Simulation summary

orthorhombic K<sub>2</sub>NaAgSe<sub>2</sub> (space group Ibam)
functional: r²SCAN+rVV10
K 3p orbital occupancy per atom: 6.0
K 3p-band center vs. VBM (occupied states): -13.80 eV
Ag 4d orbital occupancy per atom: 9.9
Ag 4d-band center vs. VBM (occupied states): -3.15 eV
Se 4p orbital occupancy per atom: 5.3
Se 4p-band center vs. VBM (occupied states): -1.45 eV

MgZn4Ga4 (space group I4/mmm)
functional: r2SCAN
Zn 3d orbital occupancy per atom: 10
normalized first moment of the occupied Zn 3d projected density of states about E<sub>F</sub>: -7.83 eV
Ga 4s orbital occupancy per atom: 1.4
normalized first moment of the occupied Ga 4s projected density of states about E<sub>F</sub>: -6.04 eV
Ga 4p orbital occupancy per atom: 2.6
normalized first moment of the occupied Ga 4p projected density of states about E<sub>F</sub>: -4.11 eV

ScMg2Pt2 (space group Pmmn)
functional: r2SCAN
Sc 3d orbital occupancy per atom: 1.8
normalized first moment of the occupied Sc 3d projected density of states about E<sub>F</sub>: -2.86 eV
Pt 5d orbital occupancy per atom: 9.3
normalized first moment of the occupied Pt 5d projected density of states about E<sub>F</sub>: -3.58 eV

tetragonal Cu<sub>2</sub>AgAu (space group P4/mmm)
functional: r2SCAN
Cu 3d orbital occupancy per atom: 9.8
normalized first moment of the occupied Cu 3d projected density of states about E<sub>F</sub>: -2.56 eV
Ag 4d orbital occupancy per atom: 9.8
normalized first moment of the occupied Ag 4d projected density of states about E<sub>F</sub>: -5.15 eV
Au 5d orbital occupancy per atom: 9.7
normalized first moment of the occupied Au 5d projected density of states about E<sub>F</sub>: -4.92 eV

tetragonal Sc<sub>3</sub>As<sub>2</sub> (space group P4/m)
functional: r2SCAN
Sc 3d orbital occupancy per atom: 1.9
normalized first moment of the occupied Sc 3d projected density of states about E<sub>F</sub>: -2.13 eV
As 4s orbital occupancy per atom: 1.6
normalized first moment of the occupied As 4s projected density of states about E<sub>F</sub>: -11.47 eV
As 4p orbital occupancy per atom: 4.1
normalized first moment of the occupied As 4p projected density of states about E<sub>F</sub>: -3.45 eV

LaCu2Ga (space group P63/mmc)
functional: r2SCAN
La 5d orbital occupancy per atom: 2.2
normalized first moment of the occupied La 5d projected density of states about E<sub>F</sub>: -2.03 eV
La 4f orbital occupancy per atom: 0.2
normalized first moment of the occupied La 4f projected density of states about E<sub>F</sub>: -1.82 eV
Cu 3d orbital occupancy per atom: 9.7
normalized first moment of the occupied Cu 3d projected density of states about E<sub>F</sub>: -3.37 eV

tetragonal YNiZnSi<sub>2</sub> (space group I-4m2)
functional: r2SCAN
Si 3p orbital occupancy per atom: 3.3
normalized first moment of the occupied Si 3p projected density of states about E<sub>F</sub>: -3.85 eV

orthorhombic NiSnS (space group Pca2<sub>1</sub>)
functional: r2SCAN
Ni 3d orbital occupancy per atom: 8.8
normalized first moment of the occupied Ni 3d projected density of states about E<sub>F</sub>: -2.14 eV
Sn 5s orbital occupancy per atom: 1.5
normalized first moment of the occupied Sn 5s projected density of states about E<sub>F</sub>: -7.17 eV
Sn 5p orbital occupancy per atom: 2.4
S 3p orbital occupancy per atom: 4.6

ScRuH (space group Pmma)
functional: r2SCAN
Sc 3d orbital occupancy per atom: 1.8
normalized first moment of the occupied Sc 3d projected density of states about E<sub>F</sub>: -2.47 eV
Ru 4d orbital occupancy per atom: 7.5
normalized first moment of the occupied Ru 4d projected density of states about E<sub>F</sub>: -2.44 eV
H 1s orbital occupancy per atom: 1.1
normalized first moment of the occupied H 1s projected density of states about E<sub>F</sub>: -7.35 eV

Ca2PtZn3Ga4 (space group P-4m2)
functional: r2SCAN
Ga 4p orbital occupancy per atom: 2.9
normalized first moment of the occupied Ga 4p projected density of states about E<sub>F</sub>: -2.91 eV

alpha-Eu<sub>2</sub>GeS<sub>4</sub>
functional: r2SCAN
S 3p orbital occupancy per atom: 4.6
S 3p-band center vs. VBM (occupied states): -4.19 eV

rhombohedral La<sub>4</sub>Ir<sub>2</sub>Se (space group R-3m)
functional: r²SCAN+rVV10
La 5d orbital occupancy per atom: 2.0
normalized first moment of the occupied La 5d projected density of states about E<sub>F</sub>: -2.53 eV
La 4f orbital occupancy per atom: 0.2
normalized first moment of the occupied La 4f projected density of states about E<sub>F</sub>: -2.33 eV
Ir 5d orbital occupancy per atom: 8.0
normalized first moment of the occupied Ir 5d projected density of states about E<sub>F</sub>: -2.64 eV